Calculated properties

1. BiAl2P (space group No. 122): r2SCAN's bands fitted to HSE06's (with spin-orbit coupling) band gap of the bands used, in HSE06 with spin-orbit coupling 1.12 eV
2. Li2SnSe3 (space group Cc): r2SCAN's bands fitted to HSE06's (with spin-orbit coupling) band gap of the bands used, in HSE06 with spin-orbit coupling 2.09 eV
3. Be2PN3 (space group No. 36): r2SCAN's bands fitted to HSE06's (with spin-orbit coupling) band gap of the bands used, in HSE06 with spin-orbit coupling 6.33 eV
4. BeCdGe2P4 (space group I-4): r2SCAN's bands fitted to HSE06's (with spin-orbit coupling) band gap of the bands used, in HSE06 with spin-orbit coupling 1.69 eV
5. bismuth tantalate (space group No. 52): r2SCAN's bands fitted to HSE06's (with spin-orbit coupling) band gap of the bands used, in HSE06 with spin-orbit coupling 4.25 eV
6. ZnLiCsS2 (space group No. 119): r2SCAN's bands fitted to HSE06's (with spin-orbit coupling) band gap of the bands used, in HSE06 with spin-orbit coupling 3.66 eV
7. ordered Mg0.8Cd0.2Se (space group No. 82), temperature: 600, bands: hse06, carriers: electrons, doping: 19: r2SCAN's bands fitted to HSE06's (with spin-orbit coupling) band gap of the bands used, in HSE06 with spin-orbit coupling 3.06 eV
8. Zn2GeTe4 (space group I-42m): r2SCAN's bands fitted to HSE06's (with spin-orbit coupling) band gap of the bands used, in HSE06 with spin-orbit coupling 0.88 eV
9. Ag3RbCs2P2 (space group No. 166): r2SCAN's bands fitted to HSE06's (with spin-orbit coupling) band gap of the bands used, in HSE06 with spin-orbit coupling 2.09 eV
10. ZnCu2SiTe2S2 (space group No. 5): r2SCAN's bands fitted to HSE06's (with spin-orbit coupling) band gap of the bands used, in HSE06 with spin-orbit coupling 1.66 eV
11. Rb2Sn2S3 (space group P21/c), temperature: 600, bands: hse06, carriers: holes, doping: 19: r2SCAN's bands fitted to HSE06's (with spin-orbit coupling) band gap of the bands used, in HSE06 with spin-orbit coupling 2.47 eV
12. GaZnAgS3 (space group No. 8): r2SCAN's bands fitted to HSE06's (with spin-orbit coupling) band gap of the bands used, in HSE06 with spin-orbit coupling 1.93 eV
13. zirconium germanate (space group No. 88): r2SCAN's bands fitted to HSE06's (with spin-orbit coupling) band gap of the bands used, in HSE06 with spin-orbit coupling 5.82 eV
14. copper magnesium tin sulfide (space group No. 111): r2SCAN's bands fitted to HSE06's (with spin-orbit coupling) band gap of the bands used, in HSE06 with spin-orbit coupling 1.16 eV
15. HgBeSe2 (space group I-42d): r2SCAN's bands fitted to HSE06's (with spin-orbit coupling) band gap of the bands used, in HSE06 with spin-orbit coupling 1.76 eV
16. chalcopyrite CdSiSb2: r2SCAN's bands fitted to HSE06's (with spin-orbit coupling) band gap of the bands used, in HSE06 with spin-orbit coupling 0.84 eV
17. SnZrO3 (space group No. 160), temperature: 900, bands: hse06, carriers: holes, doping: 19: r2SCAN's bands fitted to HSE06's (with spin-orbit coupling) band gap of the bands used, in HSE06 with spin-orbit coupling 3.74 eV
18. ULa6O12 (space group No. 148): r2SCAN's bands fitted to HSE06's (with spin-orbit coupling) band gap of the bands used, in HSE06 with spin-orbit coupling 3.61 eV
19. Zn2SnGeP4 (space group I-4): r2SCAN's bands fitted to HSE06's (with spin-orbit coupling) band gap of the bands used, in HSE06 with spin-orbit coupling 1.87 eV
20. chalcopyrite magnesium silicon arsenide (space group No. 122): r2SCAN's bands fitted to HSE06's (with spin-orbit coupling) band gap of the bands used, in HSE06 with spin-orbit coupling 1.64 eV
21. AlZn2CuTe4 (space group No. 121): r2SCAN's bands fitted to HSE06's (with spin-orbit coupling) band gap of the bands used, in HSE06 with spin-orbit coupling 1.93 eV
22. InGeO3 (space group P-31m): r2SCAN's bands fitted to HSE06's (with spin-orbit coupling) band gap of the bands used, in HSE06 with spin-orbit coupling 2.72 eV
23. InBiTe (space group No. 62): r2SCAN's bands fitted to HSE06's (with spin-orbit coupling) band gap of the bands used, in HSE06 with spin-orbit coupling 0.37 eV
24. Nb3TiO6 (space group No. 148): r2SCAN's bands fitted to HSE06's (with spin-orbit coupling) band gap of the bands used, in HSE06 with spin-orbit coupling 1.36 eV